Tersoff (force field) run on zinc-blende SiGe (F-43m), -1.6% biaxial strain in the (001) plane finished: strain energy = 5.330 meV atom⁻¹, average in-plane stress (tensile positive) = -2.544 GPa
PBEsol run on wurtzite ZnSe (P63mc) finished: bulk modulus B0 = 65 GPa; vs experiment: ZnSe (zincblende, F-43m): bulk modulus 62 GPa (ultrasonic)